Computed values

1. Sc₄CuN₃ (P6₃/mmc, hexagonal): r²SCAN site-resolved magnetic moment (Cu) 0.13 Bohr magnetons
2. ZrCr₂S₄ (C2/m, monoclinic): r²SCAN site-resolved magnetic moment (Cr) 3.05 Bohr magnetons, site-resolved magnetic moment (Zr) 0.27 Bohr magnetons
3. ZnNi₃Ta₂ (P6₃/mmc, hexagonal): r²SCAN site-resolved magnetic moment (Ta) 0.37 Bohr magnetons, site-resolved magnetic moment (Ni) 0.27 Bohr magnetons
4. Cs2NaMn(CN)6 (P21/c): r²SCAN site-resolved magnetic moment (Mn) 1.64 Bohr magnetons
5. LaMg3Ni8 (R3m): r²SCAN site-resolved magnetic moment (La) -0.05 Bohr magnetons
6. MnV₂Ge (Ama2, orthorhombic): r²SCAN site-resolved magnetic moment (Mn) 2.43 Bohr magnetons
7. Mn₂VTa (Pmma, orthorhombic): r²SCAN site-resolved magnetic moment (Ta) -0.30 Bohr magnetons, site-resolved magnetic moment (V) -1.58 Bohr magnetons
8. Sc6RhBi2 (P-62m): r²SCAN site-resolved magnetic moment (Rh) 0.16 Bohr magnetons
9. Rh₂Ni₃ (Immm, orthorhombic): r²SCAN site-resolved magnetic moment (Rh) 0.92 Bohr magnetons
10. CoAg₂Cl₄ (I-42m, tetragonal): r2SCAN+U+rVV10 site-resolved magnetic moment (Co) 2.60 Bohr magnetons, site-resolved magnetic moment (Cl) 0.05 Bohr magnetons
11. UOTe (P4/nmm, tetragonal): r²SCAN site-resolved magnetic moment (U) 1.79 Bohr magnetons, site-resolved magnetic moment (O) -0.05 Bohr magnetons, site-resolved magnetic moment (Te) -0.10 Bohr magnetons [experiment: ordered moment 2.7 μB (tetragonal, for U, neutron diffraction)]
12. Cu₂AgSiF₈ (P-1, triclinic): r2SCAN+U site-resolved magnetic moment (Cu) 0.41 Bohr magnetons